DFT results

Q: What does PBEsol give for moncheite (PtTe$_{2}$)?
A: The electronic density of states near the Fermi level (within about 0.4 eV) is 0.397 states/eV per atom.

Q: What does HSE06 give for an O$_{i}^{0}$ center in VNbO$_{4}$ (Pmma, no. 51) (24-atom cell) (remark: doubtful: the result may owe much to the strain of another method's geometry)?
A: The electronic density of states near the Fermi level (within about 0.4 eV) is 0.107 states/eV per atom, the spin polarisation near the Fermi level is 71.00 %, the total spin moment per cell is 5.994 Bohr magnetons and the maximum local spin moment is 1.270 Bohr magnetons.

Task: estimate the HSE06 result for TbRuGa3 (Pm-3m).
Answer: electronic density of states near the Fermi level (within about 0.4 eV) 0.299 states/eV per atom, spin polarisation near the Fermi level -0.36 % and maximum local spin moment 6.054 Bohr magnetons

Q: What does r2SCAN+SOC give for a V$_{Nb}^{0}$ center (site 1 of 2) in ordered TiTa$_{0.5}$Nb$_{0.5}$C (P3m1, no. 156) (48-atom cell)?
A: The electronic density of states near the Fermi level (within about 0.4 eV) is 0.681 states/eV per atom.

Task: estimate the PBEsol result for a V$_{Si}^{0}$ center (site 1 of 2) in Cu$_{2}$Si (P$\bar{6}$2m, no. 189) (27-atom cell).
Answer: electronic density of states near the Fermi level (within about 0.4 eV) 0.270 states/eV per atom

Q: What does PBEsol give for Ba$_{4}$Sb$_{3}$ (I$\bar{4}$3d, no. 220)?
A: The electronic density of states near the Fermi level (within about 0.4 eV) is 0.904 states/eV per atom.

Q: What does HSE06 give for a Hg$_{Al}$ center (site 4 of 6) in IrPtNi$_{4}$Al$_{6}$ (P1, no. 1) (1 in 18)?
A: The electronic density of states near the Fermi level (within about 0.4 eV) is 0.259 states/eV per atom.

Task: estimate the r2SCAN+SOC result for a Zr$_{Ti}$ center in r-TiAl$_{2}$ (1 in 8).
Answer: electronic density of states near the Fermi level (within about 0.4 eV) 0.407 states/eV per atom

Q: What does vdW-DF3-opt2 give for an Au$_{Ni}$ center in NiGa$_{5}$ (I4/mcm, no. 140) (1 in 4) (remark: doubtful)?
A: The electronic density of states near the Fermi level (within about 0.4 eV) is 0.241 states/eV per atom.

Task: estimate the vdW-DF2 result for La$_{2}$Cr$_{2}$CSi$_{2}$ (I4/mmm, no. 139).
Answer: electronic density of states near the Fermi level (within about 0.4 eV) 0.877 states/eV per atom

Q: What does r2SCAN+SOC give for Ta2W6NbMo (Amm2)?
A: The electronic density of states near the Fermi level (within about 0.4 eV) is 0.455 states/eV per atom.

Task: estimate the HSE03 result for a Na$_{Ca}$ center in CaScSe$_{2}$ (P4/mmm, no. 123) (1 in 8).
Answer: electronic density of states near the Fermi level (within about 0.4 eV) 0.344 states/eV per atom

Q: What does PBEsol give for an Y$_{In}$ center (6-fold site) in Ni$_{2}$In$_{3}$ (P$\bar{3}$m1, no. 164) (1 in 18)?
A: The electronic density of states near the Fermi level (within about 0.4 eV) is 0.352 states/eV per atom.

Q: What does r2SCAN give for Y$_{3}$AlO (Pm$\bar{3}$m, no. 221)?
A: The electronic density of states near the Fermi level (within about 0.4 eV) is 0.565 states/eV per atom.

Task: estimate the r2SCAN result for a C$_{N}$ center (site 1 of 2) in Ti$_{8}$N$_{3}$O (C2/m, no. 12) (1 in 9).
Answer: electronic density of states near the Fermi level (within about 0.4 eV) 0.699 states/eV per atom

Q: What does BEEF-vdW give for fluorite-type PtSn$_{2}$?
A: The electronic density of states near the Fermi level (within about 0.4 eV) is 0.361 states/eV per atom.

Q: What does PBEsol give for a neutral O interstitial in CaAg2Cu9 (C2/m) (36-atom cell)?
A: The electronic density of states near the Fermi level (within about 0.4 eV) is 0.309 states/eV per atom.

Task: estimate the SG4 result for Zr$_{2}$V$_{3}$Ru (P6$_{3}$/mmc, no. 194).
Answer: electronic density of states near the Fermi level (within about 0.4 eV) 1.052 states/eV per atom

Task: estimate the rMS-RPBEl result for Yb$_{2}$AgAuIn$_{4}$ (Amm2, no. 38).
Answer: electronic density of states near the Fermi level (within about 0.4 eV) 0.327 states/eV per atom

Task: estimate the r2SCAN result for a Zn$_{Pt}$ center (next to 4 Ag and 8 Pt) in ZrPt$_{6}$Ag (P4/mmm, no. 123) (16.7% Zn).
Answer: electronic density of states near the Fermi level (within about 0.4 eV) 0.378 states/eV per atom

Q: What does r2SCAN+rVV10 give for an Ag$_{Pt}$ center (site 3 of 5) in Mg$_{3}$Pt$_{12}$Bi (P4/mmm, no. 123) (1 in 24)?
A: The electronic density of states near the Fermi level (within about 0.4 eV) is 0.600 states/eV per atom.

Task: estimate the optB88-vdW result for a Bi$_{Ge}$ center in SrCuPtGe$_{2}$ (I$\bar{4}$m2, no. 119) (1 in 10).
Answer: electronic density of states near the Fermi level (within about 0.4 eV) 0.413 states/eV per atom

Q: What does r2SCAN give for Mg$_{2}$Ga$_{5}$ (I4/mmm, no. 139)?
A: The electronic density of states near the Fermi level (within about 0.4 eV) is 0.230 states/eV per atom.

Q: What does LDA+U give for CuMoO4-III (P-1) (remark: not the ground state)?
A: The electronic density of states near the Fermi level (within about 0.4 eV) is 0.010 states/eV per atom and the maximum local spin moment is 0.683 Bohr magnetons.